Computed values

1. CGdOs$_{2}$P (Cmcm, #63): r2SCAN cell volume per atom 14.9 Å3/atom
2. BiFO (Pnma, #62): HSE06 calculated smallest direct gap 4.74 eV, ρ$_{calc}$ 9.04 g/cm^3, energy relative to competing phases 13 meV/atom [experiment: BiFO (P4/nmm): band gap 3.4 eV; BiFO (zavaritskite, P4/nmm): density 9.21 g/cm³ (from X-ray cell)]